Calculated properties

## WRuAl [P3_112, no. 151]
PBEsol results
DOS within ~0.2 eV of EF: 0.646 states/eV per atom

## InNbCu4 [F-43m]
HSE06 results
DOS within ~0.2 eV of EF: 0.196 states/eV per atom
spin polarization near the Fermi level: 87.64 %
largest local magnetic moment (spin contribution): 1.685 μ_B

## Ag2HfZn3 [P4/mmm]
MS2 results
DOS within ~0.2 eV of EF: 0.409 states/eV per atom

## Ir2CuZn [P4mm, no. 99]
PBEsol results
DOS within ~0.2 eV of EF: 0.717 states/eV per atom
average Fermi velocity: 3.611 10⁵ m/s
shear modulus (VRH average): 101.0 GPa
E_Hill: 262.8 GPa
C11: 427.0 GPa
C12: 127.8 GPa

## hafnium(III) nitride [P-62m, no. 189]
PBEsol results
DOS within ~0.2 eV of EF: 0.631 states/eV per atom

## Co2NiAl [P4/mmm, no. 123], ε_[110] = -2%, uniaxial
HSE03 results
DOS within ~0.2 eV of EF: 0.311 states/eV per atom
spin polarization near the Fermi level: -1.69 %
largest local magnetic moment (spin contribution): 1.985 μ_B
strain energy per atom: 5.770 meV/atom
uniaxial stress (tension positive): -7.961 GPa

## AgCu8 [I4/mmm, no. 139]
r²SCAN results
remark: doubtful: the k-mesh, or the interpolation on it, may be too coarse
DOS within ~0.2 eV of EF: 0.287 states/eV per atom

## Zr2AgAl [I4/mmm]
SCAN results
DOS within ~0.2 eV of EF: 0.835 states/eV per atom
average Fermi velocity: 4.162 10⁵ m/s

## zirconium monogermanide [Cmcm, no. 63], (001) in-plane biaxial strain of +3%, no out-of-plane cell relaxation
OFR2 results
DOS within ~0.2 eV of EF: 0.411 states/eV per atom
average Fermi velocity: 3.950 10⁵ m/s
strain energy per atom: 26.60 meV/atom
average of the two in-plane principal stresses (tension taken as positive): 7.787 GPa

## L21 TiCu2Al, biaxial ε∥ = +2%, (110) plane
r²SCAN-L results
DOS within ~0.2 eV of EF: 0.440 states/eV per atom
average Fermi velocity: 4.803 10⁵ m/s
strain energy per atom: 8.464 meV/atom
average of the two in-plane principal stresses (tension taken as positive): 5.093 GPa

## NaAu3SnTe4 [P-43m, no. 215]
r²SCAN results
remark: doubtful
DOS within ~0.2 eV of EF: 0.438 states/eV per atom

## Sr6AlFeO2 [Fm-3m, no. 225]
r²SCAN results
remark: doubtful: the run may have ended in a false, metastable or unconverged electronic or spin state
DOS within ~0.2 eV of EF: 1.002 states/eV per atom
spin polarization near the Fermi level: -89.02 %

## RuGaGe [F-43m, no. 216]
HISS results
DOS within ~0.2 eV of EF: 0.463 states/eV per atom
average Fermi velocity: 8.625 10⁵ m/s

## CaVNiAs2 [I-4m2, no. 119]
N12 results
DOS within ~0.2 eV of EF: 0.621 states/eV per atom
spin polarization near the Fermi level: 36.02 %
largest local magnetic moment (spin contribution): 0.698 μ_B

## VRu2Zn [P4/mmm], at 16 GPa
WC results
DOS within ~0.2 eV of EF: 0.639 states/eV per atom
average Fermi velocity: 3.667 10⁵ m/s

## Ti3Pd5 [P4/mmm, no. 123], (110) in-plane biaxial strain of +1.6%, no out-of-plane cell relaxation
r²SCAN+D3(BJ)-ATM results
DOS within ~0.2 eV of EF: 0.655 states/eV per atom

## ScCu4Ga [Cmmm, no. 65], cell parameters taken from YCu4Ga
LDA (VWN) results
DOS within ~0.2 eV of EF: 0.551 states/eV per atom

## VNb3C2N2 [P3m1, no. 156]
HSE12+SOC results
DOS within ~0.2 eV of EF: 0.393 states/eV per atom

## TiIrCo2 [P4/mmm]
rMS-RPBEl results
DOS within ~0.2 eV of EF: 0.881 states/eV per atom
average Fermi velocity: 3.307 10⁵ m/s

## Ru5Pt3 [Amm2, no. 38]
r²SCAN+SOC results
DOS within ~0.2 eV of EF: 1.250 states/eV per atom

## TiCr2 [Fd-3m, no. 227], biaxial ε∥ = +3%, (001) plane
HSEsol results
DOS within ~0.2 eV of EF: 0.354 states/eV per atom
strain energy per atom: 18.45 meV/atom
average of the two in-plane principal stresses (tension taken as positive): 7.485 GPa

## Ru3Al [Fm-3m, no. 225], cell parameters taken from Fe3Al
AM05 results
DOS within ~0.2 eV of EF: 0.911 states/eV per atom
average Fermi velocity: 2.369 10⁵ m/s

## Sc2RuPd [P4/mmm]
WC results
DOS within ~0.2 eV of EF: 0.308 states/eV per atom

## Au2Pt [Immm]
r²SCAN+D3(BJ)-ATM results
DOS within ~0.2 eV of EF: 0.368 states/eV per atom
average Fermi velocity: 8.495 10⁵ m/s
direction-averaged ωp: 6.892 eV
direction-averaged ρλ: 9.903 10⁻¹⁶ Ω m²